Calculated properties

Formula, Symmetry, Functional, Remark, Magnetic moment per atom [μB/atom]
Li₂AgAu, #225, r2SCAN, -, 0.00
MgAl₂Cl₆, #148, r2SCAN+rVV10, -, 0.00
KSnSeCl, #31, r2SCAN+rVV10, -, 0.00
RbCuO, #63, r2SCAN+rVV10, -, 0.00
CaSn, P4/mmm, PBEsol, -, 0.00
LuBN₂, #166, PBE, -, 0.00
Li₃BiS₃, #31, r2SCAN+rVV10, -, 0.00
RbSbS₂, #15, r2SCAN, -, 0.00
BaSr₃N₂Cl₂, #160, r2SCAN+rVV10, -, 0.00
La2Pt2I, P-6m2, r2SCANh, -, 0.27
TlFeOF₂, #123, r2SCAN, -, 0.00
MgBe₂Cl₆, #14, r2SCAN+rVV10, -, 0.00
Bi₂Ti₂SnAs₂O₁₂, #146, r2SCAN, -, 0.00
CaNi₂Ge₂, #139, PBEsol, -, 0.00
Na2ReNCl4, P4mm, rev-vdW-DF2, -, 0.00
Zr₃C₂, #167, r2SCAN, -, 0.00
Hg₂SbF₆, #65, r2SCAN+rVV10, -, 0.00
Rb3As, P63/mmc, r2SCAN+rVV10, -, 0.00
LaOsI, #164, r2SCAN+rVV10, -, 0.00
Cs₄NaHf₃H₂F₁₉, #11, r2SCAN, -, 0.00
SrAuAl, #62, r2SCAN, -, 0.00
Sm₂InGe₂, #127, r2SCAN, 4f moments left out, 0.00
SrAtF, #129, r2SCAN+rVV10, -, 0.00
SnSO4, C2, r2SCAN+rVV10, -, 0.00
MgHgCd, #99, PBEsol, -, 0.00
Tl₂TeO₃, #14, r2SCAN, -, 0.00
IrSeBr, #59, r2SCAN+rVV10, -, 0.00
PtSn₄, #68, r2SCAN, -, 0.00
Cs₂In₂Sb₂O₇, #164, r2SCAN+rVV10, -, 0.00
ThAl₂C₂, #164, vdW-DF3-opt2, -, 0.00
LiFeSb, #216, r2SCAN, -, 0.00
Sr₂IrSiC₆, #187, PBEsol, -, 0.00